Pt(PF3)4/SiHCl3/H2 thermal ALD process for PtSi on Si-terminated PtSi(011) (b < a < c), doses: 10 Pa for 2 s then 100 Pa for 10 s then 100 Pa for 10 s, with 5 s purges | a mean-field microkinetic model on rev-vdW-DF2 (worse than guessing on published processes) (remark: this model missed its lab check; growth from the precursor alone may be false; saturation is unsure, as dense layers rebuild the surface; no growth of PtSi; that may be false, as this functional puts deposition too far uphill) | net growth per cycle (GPC) of Pt at 100 °C: 0.00 atoms/nm² | net growth per cycle (GPC) of Si at 100 °C: 0.00 atoms/nm²
the gas-phase oxidative addition RhCl(CO) + SiH2Cl2 → Rh(SiH2Cl)Cl2(CO) | PW6B95-D3(BJ)//ωB97X-D3(BJ) (remark: the same calculation in ωB97M-V missed its lab check on activation energies; a lower saddle may exist) | ΔH_TS (298 K, singlet, step 2 of 2, vs. separated reactants): -70.1 kJ/mol
an isolated pair of neutral Br and Ir atoms, lowest electronic state found, relative to the separate atoms | scalar-relativistic r2SCAN (remark: not checked against measurements; lacks spin-orbit coupling, which matters here) | two-body interaction energy at 1.1 Å separation: 133.5 eV | two-body interaction energy at 1.2 Å separation: 82.51 eV | two-body interaction energy at 1.3 Å separation: 50.64 eV | two-body interaction energy at 1.4 Å separation: 30.44 eV | two-body interaction energy at 1.5 Å separation: 17.52 eV | two-body interaction energy at 1.6 Å separation: 9.246 eV
a-SiO2 with an OH site density of 4.1 sites/nm², reaction O-H* + AlMe2(OiPr) → O-AlMe2* + iPrOH (AlMe2(OiPr) = isopropoxodimethylaluminium) at a full inhibitor layer of (dimethylamino)trimethylsilane (bound by SiMe3(NMe2) + H* → SiC3H9* + C2H7N; 2.8 per nm²), 1.45 nm² cell | rev-vdW-DF2//r2SCAN+rVV10 (remark: not checked against measurements; one patch of a glass that a learned potential made; the slab has a lower form) | E_TS relative to the separated reactants: 0.31 eV | reaction barrier from the adsorbed state: 0.83 eV | ΔE_r for forming the adsorbed products from the non-interacting reactants: -0.31 eV | energy of the separated products relative to the separated reactants: -0.19 eV
I adatom overlayer on Al/Rh-terminated RhAl(110), 1.01 nm² cell | rev-vdW-DF2 (remark: at best metastable in rev-vdW-DF2) | Φ at 8.9 adsorbates per nm²: 5.31 eV | mean atoms-in-molecules (Bader) net charge per adsorbate at 8.9 per square nanometre: -0.26 e
wurtzite GaN co-doped with Zn (8.33% of cation sites) and Ge (8.33% of cation sites), stress-free, one quasi-random Ga40Zn4Ge4N48 cell | r2SCAN+rVV10 | density: 6.124 g/cc | effective polar phonon frequency (⊥ c): 544 cm⁻¹ | effective IR-active phonon frequency for E ∥ c: 519 cm⁻¹
amorphous indium gallium zinc oxide with an atomic ratio of In:Ga:Zn = 1:3:2, Zn atom (bonded to 4 O; 3.45 Å from the defect) at interstitial H (charge -1; as a hydroxyl; nearest metals Zn at 2.5 Å, In at 2.7 Å, Ga at 2.8 Å, In at 2.8 Å and In at 3.0 Å) | r²SCAN (remark: not checked against measurements; a learned potential made the glass; metals trap two of the electrons, and in HSE06 such forms are almost never as stable as charge +1; includes a lasting rearrangement of the glass; without the cell's charged background, about 0.2 eV higher per unit of positive charge; with the core hole its sign may differ) | initial-state Zn 1s core-level shift (CLS) from the mean Zn binding energy in the defect-free film: 0.23 eV | initial-state chemical shift of the Zn 1s XPS binding energy from the same atom's defect-free value: 0.28 eV
a 3-atom Bi cluster on bare AlN(10-10), lowest form found, unreacted with the surface | rev-vdW-DF2 (remark: the same calculation in r2SCAN+rVV10 missed its lab check) | energy released per atom when isolated adatoms aggregate into the cluster (positive if exothermic): 0.69 eV | detachment energy of one atom to an isolated adatom: 0.63 eV | average binding energy per atom of the supported cluster, free-atom reference (positive = bound): 2.88 eV
α-Al2O3, Ru interstitial defect (Ru_i), net spin 1 μB at charge +1 and 2 μB at charge 0 | HISS (remark: the spin is unsure; such values missed their lab check) | classical (Franck-Condon) emission energy for radiative electron capture at charge +1: 0.71 eV | vertical photoionisation energy for electron release from charge state 0: 4.12 eV | E_em for hole capture at q = 0 (vertical, if radiative): 5.33 eV | Franck-Condon photoionization energy for hole release from charge +1: 8.74 eV
diamond cubic Si (space group Fd-3m), Au on Si's site next to Te on Si's site, net spin 2 μB at charge +1 and 1 μB at charge 0 | DD-r2SCAN (remark: the spin is unsure) | mass-weighted displacement ΔQ between charge states +1 and 0: 2.50 amu^½ Å | largest single-atom relaxation between charge states +1 and 0: 0.13 angstrom
hydroxyl-covered monoclinic HfO2(-111) with OH densities of 2.3 nm⁻² (terminal) and 2.3 nm⁻² (bridging), S atom (in CH3O3S; bonded to 3 O and C) of the adsorbed product of the step OH* + MeSO3H → O3SMe* + H2O, coverage 0.76 per nm² | r2SCAN+rVV10 (remark: the product may have lower forms) | minimum bond distance r_min(S–O): 1.45 angstrom | d_max(S–O): 1.50 angstrom | sulfur–carbon bond length: 1.76 angstrom | height along the surface normal, measured from the adsorbate-free slab's topmost heavy atom: 0.9 angstrom
bare Pt(111), one impact of a neutral 14.3 eV Xe atom, incident at 45° from the normal, on a line that passes 1.17 Å from Pt at the top and 1.94 Å from Pt at the top, slab at 0 K, depths below the host's highest atom, negative above it | r2SCAN molecular dynamics (remark: one trajectory, not a mean) | substrate kinetic energy E_k at 314 fs: 2.44 eV